Calculated properties

crystal, symmetry, case, theory, remark, magnetic moment per atom [μB/atom]
orthorhombic TaTiO4, Cmmm, "(0 1 0) slab, film thickness 13.6 Å", PBE, -, 0.12
VNbO4, Imm2, "(100) surface, 6.0 Å film", PBEsol, -, 0.33
orthorhombic FeNiSi, Cmcm, -, PBEsol, not the ground state, 0.60
Fe3Co2, R-3m, "(0001) surface, 4.1 Å film", r²SCAN, -, 2.45